Computed values

With DFT-HSE06, we obtain for calcium on the zinc site (Ca_Zn) (site 2 of 2) in monoclinic Zn3Ta2O8 in C2/c (1 in 6) a substitution energy of -3.16 eV.